compound & space group & case & functional & remark & result \\
\hline
Ge4Se3S & P-1 & - & r2SCAN & - & hole mass (harmonic mean over directions) 0.387 m_e \\
GaAl$_5$N$_6$ & P-6m2 & - & r2SCAN & - & volume 9.9 Å³/atom \\
Au$_2$BrCl & I4$_1$md & - & r²SCAN+D3(BJ)-ATM & without LO-TO splitting & highest zone-center phonon frequency 303 cm-1 \\
VSnSe$_4$ & P2/m & uniaxial ε_[001] = +3.6%, ε$_⊥$ = 0 & PBE+D3(BJ) & - & net magnetic moment 0.13 μB/atom \\
AlB$_3$As$_4$ & P-43m & biaxial ε$_∥$ = -1.5%, (001) plane & rSCAN & - & hole mass (harmonic mean over directions) 0.216 m_e \\
YScGaN3 & P3m1 & - & PBEsol & - & elastic Debye temperature 544.5 K \\
Re$_2$S$_3$Te & P3m1 & - & PBE+D3(BJ) & - & volume 18.6 Å³/atom \\
BaSrPt10 & P6/mmm & +1% biaxial strain in the (0001) plane & PBE & - & density of states within about 0.4 eV of the Fermi level 0.759 states/eV per atom; energy relative to the unstrained cell 2.564 meV/atom; mean in-plane stress, positive in tension 2.096 GPa \\